Relaxed structures from a DFT study of Zr at the coincidence interface of Rh(111) with N-terminated TiN(111)

They can include metastable forms and reference structures, such as a clean host or a free molecule. Learned potentials proposed many of the starting structures, and made any amorphous part.

A periodic cell (N52Rh95Ti39Zr), relaxed in r2SCAN with the first 42 atoms held:
187
Lattice="10.7495 0 0 -5.3747 9.3093 0 -5.3747 3.1031 21.6533" pbc="T T T"
Ti 5.374 3.112 17.783
Ti -2.484 3.81 17.783
Ti 0.38 4.551 17.793
Ti 3.301 5.223 17.793
Ti -4.519 5.936 17.786
Ti -1.626 6.723 17.834
Ti 1.259 7.416 17.793
Ti -6.606 8.067 17.834
Ti -0.823 9.596 17.786
Ti -8.7 10.267 17.783
Ti -5.842 10.967 17.786
Ti -2.952 11.709 17.834
Ti -3.728 8.833 17.927
N 0.761 2.892 18.72
N 3.7 3.566 18.724
N -1.254 5.034 18.724
N 1.647 5.73 18.673
N -6.202 6.382 18.72
N -0.368 7.916 18.72
N 2.494 8.59 18.724
N -3.282 7.118 18.843
N -5.437 9.304 18.843
N -2.466 10.077 18.843
N -4.146 4.289 18.853
N 0.416 10.743 18.853
N -7.455 11.467 18.853
Rh -2.357 3.338 20.601
Rh 0.396 3.372 20.629
Rh 3.08 3.438 20.626
Rh -5.03 3.458 20.601
Rh -1.055 5.634 20.626
Rh -6.436 5.826 20.629
Rh -3.788 5.757 20.551
Rh -2.447 7.959 20.623
Rh 0.23 7.992 20.629
Rh -7.835 8.117 20.626
Rh -5.126 8.16 20.623
Rh -1.035 10.319 20.551
Rh -9.172 10.393 20.601
Rh -6.362 10.422 20.551
Rh -3.612 10.38 20.623
Rh 1.647 5.73 20.652
Rh 0.255 1.845 1.134
Rh 2.942 1.815 1.131
Rh 1.576 4.148 1.129
Rh -1.101 4.195 1.149
Rh -2.435 6.516 1.142
Rh 0.272 6.531 1.126
Rh 2.989 6.466 1.129
Rh 5.644 6.474 1.129
Rh -1.061 8.827 1.132
Rh 4.331 8.816 1.132
Rh 5.653 1.832 1.154
Rh 8.335 1.843 1.155
Rh 4.284 4.126 1.151
Rh 6.979 4.162 1.151
Rh -3.762 8.819 1.152
Rh 1.654 8.823 1.15
Rh -1.1 1.043 3.327
Rh 6.963 1.042 3.34
Rh 1.585 1.052 3.314
Rh 4.272 1.052 3.323
Rh -2.443 3.379 3.334
Rh 0.246 3.379 3.317
Rh 2.923 3.38 3.338
Rh 5.612 3.376 3.33
Rh -3.789 5.708 3.324
Rh -1.097 5.709 3.329
Rh 1.586 5.709 3.318
Rh 4.268 5.709 3.317
Rh -5.131 8.031 3.316
Rh -2.444 8.036 3.319
Rh 0.246 8.028 3.317
Rh 2.934 8.026 3.335
Rh -1.126 2.587 5.514
Rh 1.56 2.589 5.517
Rh 4.245 2.591 5.525
Rh 6.934 2.595 5.525
Rh -2.48 4.917 5.52
Rh 0.201 4.925 5.488
Rh 2.91 4.916 5.517
Rh 5.606 4.924 5.491
Rh -3.813 7.242 5.522
Rh -1.128 7.249 5.51
Rh 1.564 7.248 5.516
Rh 4.258 7.24 5.522
Rh -5.154 9.569 5.521
Rh -2.472 9.557 5.496
Rh 0.214 9.583 5.519
Rh 2.907 9.577 5.534
Rh 0.198 1.788 7.69
Rh 2.863 1.82 7.708
Rh 5.521 1.816 7.712
Rh 8.246 1.767 7.725
Rh -1.135 4.11 7.691
Rh 6.932 4.13 7.711
Rh 1.538 4.151 7.686
Rh 4.205 4.157 7.722
Rh -2.481 6.441 7.714
Rh 0.191 6.455 7.692
Rh 2.884 6.467 7.702
Rh 5.592 6.474 7.72
Rh -3.834 8.778 7.684
Rh -1.178 8.782 7.701
Rh 1.5 8.784 7.709
Rh 4.217 8.786 7.718
Rh 0.16 3.307 9.831
Rh 5.56 3.389 9.806
Rh 1.539 5.734 9.845
Rh -3.865 10.29 9.848
Rh -2.519 3.243 9.906
Rh -1.148 5.598 9.865
Rh 4.245 5.787 9.88
Rh -2.567 7.923 9.905
Rh -5.218 8.047 9.918
Rh 0.095 7.976 9.882
Rh 2.796 8.057 9.88
Rh -1.244 10.328 9.908
Rh 1.362 10.334 9.923
Rh -3.803 5.573 9.959
Rh -6.598 10.322 9.951
Zr 2.787 3.353 10.108
N -5.315 9.333 11.649
N -1.962 2.173 11.662
N 0.966 2.961 11.709
N -4.11 4.367 11.696
N -3.265 7.213 11.708
N -2.427 10.088 11.672
N -1.197 5.081 11.797
N 1.706 5.682 11.845
N 4.585 6.443 11.777
N -0.35 7.915 11.814
N 2.573 8.583 11.795
N 0.485 10.73 11.752
N 3.735 3.591 11.932
Ti 7.113 2.666 12.629
Ti 4.22 1.886 12.739
Ti -0.739 3.396 12.66
Ti 5.006 4.798 12.72
Ti -2.867 5.557 12.72
Ti 0.057 6.243 12.702
Ti 2.945 6.91 12.709
Ti -4.929 7.685 12.733
Ti -2.025 8.382 12.722
Ti 0.933 9.081 12.704
Ti -6.938 9.819 12.732
Ti -4.063 10.521 12.728
Ti 2.092 4.067 12.94
N -2.444 3.83 14.019
N 2.113 10.286 14.034
N -5.741 10.999 14.035
N 2.507 2.376 14.098
N 5.426 3.118 14.058
N 0.427 4.55 14.098
N 3.346 5.282 14.112
N -4.505 5.993 14.058
N -1.628 6.714 14.067
N 1.272 7.414 14.086
N -6.573 8.138 14.062
N -3.69 8.853 14.053
N -0.802 9.567 14.068
Ti -4.103 4.296 15.244
Ti -1.232 5.026 15.248
Ti 0.467 10.756 15.25
Ti -7.422 11.479 15.231
Ti 0.818 2.85 15.287
Ti 3.762 3.563 15.293
Ti 1.673 5.757 15.287
Ti -6.165 6.451 15.26
Ti -3.289 7.194 15.286
Ti -0.399 7.914 15.263
Ti 2.535 8.626 15.257
Ti -5.34 9.315 15.284
Ti -2.478 10.049 15.283
N 2.078 4.062 16.446
N 0.007 6.225 16.441
N 2.914 6.938 16.443
N -3.701 2.636 16.464
N -0.83 3.347 16.459
N 4.992 4.777 16.46
N -2.887 5.498 16.464
N -4.937 7.658 16.5
N -2.059 8.364 16.494
N 0.844 9.089 16.454
N -7.019 9.803 16.466
N -4.124 10.496 16.505
N -1.212 11.223 16.476

A periodic cell (N52Rh95Ti39Zr), relaxed in r2SCAN with the first 42 atoms held:
187
Lattice="10.7495 0 0 -5.3747 9.3093 0 -5.3747 3.1031 21.6533" pbc="T T T"
Ti 5.374 3.112 17.783
Ti -2.484 3.81 17.783
Ti 0.38 4.551 17.793
Ti 3.301 5.223 17.793
Ti -4.519 5.936 17.786
Ti -1.626 6.723 17.834
Ti 1.259 7.416 17.793
Ti -6.606 8.067 17.834
Ti -0.823 9.596 17.786
Ti -8.7 10.267 17.783
Ti -5.842 10.967 17.786
Ti -2.952 11.709 17.834
Ti -3.728 8.833 17.927
N 0.761 2.892 18.72
N 3.7 3.566 18.724
N -1.254 5.034 18.724
N 1.647 5.73 18.673
N -6.202 6.382 18.72
N -0.368 7.916 18.72
N 2.494 8.59 18.724
N -3.282 7.118 18.843
N -5.437 9.304 18.843
N -2.466 10.077 18.843
N -4.146 4.289 18.853
N 0.416 10.743 18.853
N -7.455 11.467 18.853
Rh -2.357 3.338 20.601
Rh 0.396 3.372 20.629
Rh 3.08 3.438 20.626
Rh -5.03 3.458 20.601
Rh -1.055 5.634 20.626
Rh -6.436 5.826 20.629
Rh -3.788 5.757 20.551
Rh -2.447 7.959 20.623
Rh 0.23 7.992 20.629
Rh -7.835 8.117 20.626
Rh -5.126 8.16 20.623
Rh -1.035 10.319 20.551
Rh -9.172 10.393 20.601
Rh -6.362 10.422 20.551
Rh -3.612 10.38 20.623
Rh 1.647 5.73 20.652
Rh 2.97 1.827 1.132
Rh 0.29 1.86 1.132
Rh 1.608 4.163 1.133
Rh -2.397 6.534 1.131
Rh 0.307 6.546 1.131
Rh 3.022 6.48 1.132
Rh 5.675 6.49 1.132
Rh -1.028 8.84 1.133
Rh 4.364 8.828 1.131
Rh 5.684 1.846 1.154
Rh 8.366 1.858 1.155
Rh 4.316 4.142 1.153
Rh -1.063 4.211 1.153
Rh 7.014 4.174 1.154
Rh -3.729 8.834 1.162
Rh 1.686 8.836 1.153
Rh -1.052 1.078 3.302
Rh 1.644 1.074 3.327
Rh 4.34 1.084 3.302
Rh 7.022 1.07 3.34
Rh -2.381 3.408 3.34
Rh 0.306 3.404 3.328
Rh 2.982 3.402 3.341
Rh 5.672 3.405 3.339
Rh -3.725 5.721 3.302
Rh -1.039 5.739 3.341
Rh 1.646 5.731 3.331
Rh 4.332 5.734 3.327
Rh -5.069 8.057 3.327
Rh -2.386 8.061 3.327
Rh 0.301 8.053 3.327
Rh 2.995 8.052 3.34
Rh -1.048 2.619 5.518
Rh 1.64 2.611 5.536
Rh 4.337 2.623 5.529
Rh 7.02 2.627 5.537
Rh 2.996 4.95 5.524
Rh -2.392 4.952 5.529
Rh 0.294 4.95 5.524
Rh 5.687 4.952 5.517
Rh -3.728 7.272 5.52
Rh -1.053 7.294 5.536
Rh 1.646 7.291 5.524
Rh 4.349 7.286 5.536
Rh -5.082 9.613 5.52
Rh -2.378 9.615 5.52
Rh 0.298 9.619 5.518
Rh 2.99 9.617 5.53
Rh 8.359 1.811 7.729
Rh 0.301 1.854 7.725
Rh 2.996 1.891 7.728
Rh 5.643 1.877 7.728
Rh -3.691 4.196 7.729
Rh -1.02 4.158 7.712
Rh 1.649 4.184 7.707
Rh 4.341 4.21 7.712
Rh -2.356 6.481 7.729
Rh 0.303 6.503 7.707
Rh 2.983 6.508 7.707
Rh 5.677 6.504 7.725
Rh -1.039 8.834 7.724
Rh 1.616 8.826 7.713
Rh 4.297 8.821 7.728
Zr -3.729 8.834 7.818
Rh -2.33 3.299 9.893
Rh 0.371 3.359 9.901
Rh 3.06 3.474 9.897
Rh 5.739 3.504 9.892
Rh -1.015 5.634 9.898
Rh -3.669 5.707 9.948
Rh 1.646 5.73 9.866
Rh 4.337 5.814 9.902
Rh 0.228 8.02 9.902
Rh 2.892 8.083 9.898
Rh -6.466 10.346 9.945
Rh -1.052 10.448 9.942
Rh 1.527 10.391 9.895
Rh -2.384 7.987 9.98
Rh -5.137 8.095 9.979
Rh -3.667 10.422 9.98
N -2.022 2.159 11.682
N -4.176 4.34 11.682
N -3.323 7.176 11.685
N -5.367 9.311 11.686
N -2.495 10.014 11.686
N 0.388 10.694 11.683
N 0.796 2.869 11.806
N 3.663 3.541 11.805
N -1.258 5.08 11.806
N 1.647 5.731 11.85
N 4.549 6.426 11.806
N -0.406 7.899 11.806
N 2.535 8.572 11.806
Ti 7.021 2.628 12.598
Ti 4.117 1.86 12.73
Ti -0.851 3.395 12.689
Ti 2.032 4.043 12.729
Ti 4.919 4.736 12.689
Ti -2.941 5.525 12.733
Ti -0.008 6.24 12.73
Ti 2.913 6.91 12.73
Ti 0.87 9.063 12.689
Ti -6.988 9.807 12.732
Ti -4.97 7.647 12.765
Ti -2.081 8.352 12.766
Ti -4.137 10.501 12.764
N 5.375 3.101 14.026
N -2.496 3.816 14.025
N 2.061 10.276 14.026
N 2.47 2.377 14.073
N 0.401 4.536 14.089
N 3.303 5.249 14.089
N -4.55 5.975 14.061
N -1.67 6.694 14.073
N 1.235 7.405 14.089
N -6.61 8.121 14.074
N -3.728 8.833 14.074
N -0.842 9.552 14.061
N -5.792 10.974 14.062
Ti -4.147 4.283 15.234
Ti 0.422 10.746 15.234
Ti -7.46 11.473 15.234
Ti 0.797 2.852 15.268
Ti 3.717 3.552 15.26
Ti -1.275 5.027 15.26
Ti 1.646 5.73 15.263
Ti -6.186 6.433 15.268
Ti -3.309 7.18 15.296
Ti -0.422 7.905 15.268
Ti 2.497 8.613 15.259
Ti -5.37 9.297 15.296
Ti -2.505 10.024 15.296
N 2.058 4.055 16.437
N -0.01 6.212 16.436
N 2.892 6.925 16.436
N -3.728 2.627 16.46
N -0.848 3.34 16.455
N 4.963 4.766 16.455
N -2.907 5.483 16.468
N -4.961 7.643 16.504
N -2.081 8.36 16.503
N 0.824 9.085 16.455
N -7.042 9.798 16.467
N -4.143 10.496 16.503
N -1.238 11.22 16.468

A periodic cell (N52Rh95Ti39Zr), relaxed in r2SCAN with the first 42 atoms held:
187
Lattice="10.7495 0 0 -5.3747 9.3093 0 -5.3747 3.1031 21.6533" pbc="T T T"
Ti 5.374 3.112 17.783
Ti -2.484 3.81 17.783
Ti 0.38 4.551 17.793
Ti 3.301 5.223 17.793
Ti -4.519 5.936 17.786
Ti -1.626 6.723 17.834
Ti 1.259 7.416 17.793
Ti -6.606 8.067 17.834
Ti -0.823 9.596 17.786
Ti -8.7 10.267 17.783
Ti -5.842 10.967 17.786
Ti -2.952 11.709 17.834
Ti -3.728 8.833 17.927
N 0.761 2.892 18.72
N 3.7 3.566 18.724
N -1.254 5.034 18.724
N 1.647 5.73 18.673
N -6.202 6.382 18.72
N -0.368 7.916 18.72
N 2.494 8.59 18.724
N -3.282 7.118 18.843
N -5.437 9.304 18.843
N -2.466 10.077 18.843
N -4.146 4.289 18.853
N 0.416 10.743 18.853
N -7.455 11.467 18.853
Rh -2.357 3.338 20.601
Rh 0.396 3.372 20.629
Rh 3.08 3.438 20.626
Rh -5.03 3.458 20.601
Rh -1.055 5.634 20.626
Rh -6.436 5.826 20.629
Rh -3.788 5.757 20.551
Rh -2.447 7.959 20.623
Rh 0.23 7.992 20.629
Rh -7.835 8.117 20.626
Rh -5.126 8.16 20.623
Rh -1.035 10.319 20.551
Rh -9.172 10.393 20.601
Rh -6.362 10.422 20.551
Rh -3.612 10.38 20.623
Rh 1.647 5.73 20.652
Rh 2.978 1.83 1.13
Rh 0.291 1.862 1.132
Rh -1.062 4.212 1.149
Rh 1.615 4.166 1.131
Rh -2.398 6.537 1.131
Rh 3.027 6.484 1.132
Rh 5.68 6.491 1.137
Rh 0.311 6.552 1.126
Rh -1.024 8.846 1.14
Rh 1.69 8.841 1.15
Rh 4.366 8.831 1.136
Rh 5.684 1.851 1.153
Rh 8.372 1.861 1.153
Rh 4.322 4.144 1.154
Rh 7.015 4.179 1.157
Rh -3.725 8.834 1.153
Rh -1.035 1.078 3.329
Rh 1.636 1.091 3.294
Rh 4.334 1.085 3.329
Rh 7.04 1.085 3.312
Rh -2.376 3.414 3.339
Rh 0.311 3.413 3.322
Rh 2.989 3.41 3.339
Rh 5.678 3.412 3.344
Rh -3.717 5.744 3.334
Rh -1.032 5.728 3.305
Rh 1.651 5.739 3.328
Rh 4.337 5.741 3.328
Rh -5.062 8.065 3.328
Rh -2.377 8.068 3.325
Rh 0.309 8.061 3.325
Rh 2.998 8.058 3.341
Rh -1.037 2.632 5.525
Rh 1.646 2.632 5.52
Rh 4.344 2.628 5.54
Rh 7.032 2.637 5.528
Rh -2.379 4.965 5.531
Rh 0.303 4.96 5.512
Rh 3.001 4.962 5.524
Rh 5.698 4.963 5.526
Rh -3.708 7.3 5.545
Rh -1.034 7.284 5.511
Rh 1.647 7.302 5.526
Rh 4.351 7.295 5.533
Rh -5.063 9.622 5.525
Rh -2.39 9.627 5.511
Rh 0.317 9.631 5.508
Rh 3.001 9.628 5.53
Rh 0.328 1.841 7.72
Rh 8.373 1.826 7.73
Rh 2.993 1.908 7.726
Rh 5.674 1.925 7.733
Rh -3.681 4.212 7.736
Rh -1.007 4.166 7.708
Rh 1.663 4.2 7.706
Rh 4.358 4.233 7.712
Rh -5.042 6.544 7.731
Rh -2.366 6.497 7.735
Rh 0.327 6.49 7.705
Rh 2.999 6.523 7.705
Rh -3.73 8.848 7.71
Rh 1.657 8.84 7.708
Rh 4.34 8.837 7.725
Zr -1.027 8.869 7.79
Rh -2.326 3.315 9.892
Rh 0.384 3.358 9.888
Rh 3.068 3.491 9.895
Rh 5.749 3.523 9.91
Rh -1.014 5.656 9.892
Rh 1.668 5.733 9.87
Rh 4.361 5.837 9.892
Rh -2.454 8.013 9.934
Rh -5.099 8.14 9.928
Rh 2.922 8.095 9.896
Rh -6.463 10.365 9.948
Rh -3.66 10.391 9.908
Rh 1.537 10.397 9.888
Rh -3.663 5.724 9.979
Rh 0.268 8.005 9.953
Rh -1.054 10.5 10.01
N -2.028 2.155 11.68
N -4.18 4.334 11.694
N -3.327 7.149 11.732
N -5.379 9.294 11.679
N -2.5 10.02 11.67
N 0.379 10.687 11.689
N 0.794 2.866 11.793
N 3.658 3.537 11.809
N -1.263 5.076 11.801
N 1.638 5.728 11.85
N 4.538 6.419 11.805
N -0.435 7.898 11.815
N 2.524 8.567 11.803
Ti 7.013 2.62 12.595
Ti -0.854 3.389 12.684
Ti 2.027 4.042 12.727
Ti 4.91 4.73 12.694
Ti -0.019 6.235 12.729
Ti 2.904 6.908 12.732
Ti -4.979 7.638 12.746
Ti 0.859 9.059 12.696
Ti -6.997 9.801 12.729
Ti -4.138 10.499 12.735
Ti 4.104 1.864 12.769
Ti -2.945 5.511 12.751
Ti -2.096 8.342 12.76
N 5.369 3.095 14.028
N -2.498 3.809 14.029
N 2.056 10.271 14.025
N 2.464 2.372 14.071
N 0.396 4.532 14.087
N 3.298 5.244 14.09
N -4.557 5.97 14.071
N -1.674 6.688 14.08
N 1.23 7.402 14.088
N -6.616 8.116 14.074
N -3.736 8.832 14.071
N -0.849 9.546 14.066
N -5.796 10.969 14.055
Ti -4.153 4.272 15.238
Ti 0.419 10.743 15.238
Ti -7.463 11.468 15.234
Ti 0.798 2.844 15.262
Ti 3.712 3.553 15.265
Ti -1.275 5.021 15.264
Ti 1.641 5.728 15.262
Ti -6.19 6.433 15.268
Ti -3.316 7.174 15.3
Ti -0.427 7.905 15.268
Ti 2.491 8.611 15.262
Ti -5.376 9.296 15.291
Ti -2.51 10.02 15.297
N 2.054 4.053 16.437
N -0.013 6.208 16.437
N 2.889 6.923 16.436
N -3.729 2.624 16.463
N -0.849 3.337 16.454
N 4.959 4.764 16.456
N -2.909 5.48 16.469
N -4.964 7.642 16.503
N -2.085 8.358 16.503
N 0.822 9.082 16.457
N -7.043 9.795 16.467
N -4.146 10.493 16.502
N -1.242 11.218 16.469

A slab (N52Rh96Ti39Zr), relaxed in r2SCAN with the first 42 atoms held:
188
Lattice="10.7495 0 0 -5.3747 9.3093 0 0 0 32.72" pbc="T T F"
Ti 4.55 0.288 12.48
Ti 7.422 0.958 12.477
Ti -0.469 1.658 12.48
Ti 2.421 2.4 12.529
Ti 5.373 3.112 12.477
Ti 8.263 3.81 12.477
Ti 0.378 4.551 12.488
Ti 3.299 5.223 12.488
Ti 6.228 5.936 12.48
Ti -1.627 6.724 12.529
Ti 1.257 7.416 12.488
Ti 4.141 8.067 12.529
Ti -3.73 8.833 12.622
N 0.759 2.892 13.415
N 3.698 3.566 13.418
N -1.256 5.034 13.418
N 1.645 5.73 13.367
N 4.545 6.382 13.415
N -0.37 7.916 13.415
N 2.493 8.59 13.418
N 2.907 0.768 13.537
N 5.789 1.435 13.547
N 8.667 2.158 13.547
N 6.601 4.289 13.547
N -3.284 7.118 13.537
N 5.31 9.304 13.537
Rh 4.339 1.011 15.246
Rh 9.76 1.114 15.246
Rh 6.96 5.757 15.246
Rh 1.761 1.071 15.317
Rh 6.95 1.084 15.296
Rh 8.39 3.339 15.296
Rh 0.394 3.373 15.324
Rh 3.078 3.438 15.32
Rh 5.717 3.459 15.296
Rh -1.057 5.635 15.32
Rh 1.645 5.73 15.347
Rh 4.311 5.826 15.324
Rh -2.448 7.959 15.317
Rh 0.228 7.992 15.324
Rh 2.913 8.118 15.32
Rh 5.621 8.16 15.317
Zr 6.199 5.98 5.261
N 6.582 4.409 6.393
N 4.648 6.42 6.4
N -3.392 7.093 6.405
N 2.883 0.691 6.489
N 5.788 1.45 6.474
N 8.655 2.162 6.476
N 0.819 2.863 6.48
N 3.731 3.595 6.53
N -1.273 5.028 6.53
N 1.669 5.744 6.477
N -0.443 7.883 6.477
N 2.486 8.577 6.476
N 5.374 9.284 6.54
Ti 9.071 0.496 7.282
Ti 1.242 1.211 7.299
Ti 4.127 1.881 7.285
Ti 7.019 2.616 7.295
Ti -0.828 3.333 7.281
Ti 2.041 4.059 7.282
Ti 0.013 6.222 7.276
Ti 2.88 6.931 7.293
Ti -2.062 8.36 7.309
Ti 0.824 9.072 7.26
Ti 4.869 4.691 7.514
Ti -2.794 5.463 7.528
Ti 5.756 7.756 7.537
N 7.436 0.957 8.738
N 1.231 7.399 8.745
N 4.531 0.241 8.755
N -0.426 1.679 8.784
N 2.46 2.375 8.784
N 5.377 3.103 8.752
N 8.246 3.819 8.752
N 0.42 4.533 8.773
N 3.309 5.269 8.757
N 6.199 5.975 8.843
N -1.668 6.702 8.764
N 4.126 8.107 8.768
N -3.721 8.822 8.781
Ti 5.763 1.441 9.924
Ti 8.665 2.195 9.927
Ti 0.807 2.868 9.933
Ti 1.675 5.716 9.912
Ti -0.406 7.86 9.921
Ti 2.508 8.634 9.925
Ti 10.738 0.015 9.999
Ti 2.852 0.695 9.967
Ti 3.707 3.541 9.965
Ti 6.599 4.302 9.987
Ti -1.251 5.019 9.972
Ti 4.56 6.432 9.992
Ti -3.321 7.158 10.022
N 2.048 4.054 11.128
N 0.001 6.219 11.124
N 2.884 6.929 11.118
N 0.818 9.081 11.129
N 9.072 0.487 11.161
N 1.233 1.193 11.191
N 4.131 1.901 11.162
N 7.018 2.617 11.157
N -0.837 3.333 11.153
N 4.951 4.765 11.161
N -2.892 5.483 11.178
N 5.784 7.655 11.201
N -2.075 8.361 11.181
Rh 0.303 0.334 17.485
Rh 3.018 0.278 17.484
Rh 5.673 0.286 17.487
Rh 8.346 0.322 17.488
Rh -1.031 2.629 17.487
Rh 1.68 2.63 17.503
Rh 4.359 2.628 17.487
Rh 7.018 2.626 17.511
Rh -2.399 4.927 17.487
Rh 0.306 4.946 17.508
Rh 2.99 4.962 17.508
Rh 5.664 4.962 17.487
Rh -1.058 7.246 17.504
Rh -3.762 7.264 17.485
Rh 1.635 7.28 17.507
Rh 4.309 7.31 17.503
Rh 0.3 1.844 19.677
Rh 2.987 1.844 19.687
Rh 5.672 1.848 19.679
Rh 8.361 1.849 19.679
Rh -1.048 4.175 19.683
Rh 1.643 4.172 19.694
Rh 4.332 4.175 19.683
Rh 7.016 4.177 19.679
Rh -2.394 6.504 19.688
Rh 0.294 6.505 19.694
Rh 2.989 6.506 19.694
Rh 5.677 6.507 19.677
Rh -3.733 8.83 19.68
Rh -1.05 8.832 19.678
Rh 1.642 8.833 19.683
Rh 4.332 8.834 19.688
Rh 1.642 1.073 21.891
Rh 4.332 1.069 21.888
Rh 7.018 1.073 21.892
Rh 9.704 1.075 21.889
Rh 0.296 3.402 21.887
Rh 2.986 3.398 21.89
Rh 5.673 3.397 21.891
Rh 8.358 3.4 21.891
Rh -1.047 5.727 21.89
Rh 1.642 5.727 21.891
Rh 4.327 5.724 21.887
Rh 7.013 5.726 21.888
Rh -2.389 8.053 21.89
Rh 0.302 8.054 21.887
Rh 2.986 8.056 21.891
Rh 5.671 8.054 21.89
Rh 0.297 0.297 24.068
Rh 2.983 0.294 24.068
Rh 5.671 0.294 24.068
Rh 8.361 0.296 24.07
Rh -1.048 2.625 24.068
Rh 1.638 2.623 24.067
Rh 4.326 2.62 24.069
Rh 7.014 2.623 24.07
Rh 2.983 4.948 24.072
Rh -2.394 4.953 24.069
Rh 0.294 4.952 24.072
Rh 5.669 4.95 24.068
Rh -3.737 7.278 24.068
Rh -1.048 7.279 24.068
Rh 1.641 7.278 24.073
Rh 4.327 7.277 24.067
Rh 0.298 1.847 26.221
Rh 2.987 1.846 26.221
Rh 5.674 1.848 26.223
Rh 8.36 1.848 26.223
Rh -1.046 4.174 26.223
Rh 1.643 4.173 26.222
Rh 4.33 4.174 26.223
Rh 7.017 4.173 26.223
Rh -2.39 6.501 26.221
Rh 0.298 6.502 26.222
Rh 2.987 6.502 26.222
Rh 5.673 6.501 26.221
Rh -3.733 8.829 26.221
Rh -1.044 8.829 26.221
Rh 1.642 8.83 26.223
Rh 4.33 8.83 26.222
